At the r2SCAN+D3(BJ) level, Pt5S8Se2 (space group P-3m1) shows a hole conductivity effective mass (directional harmonic mean) of 1.049 m_e.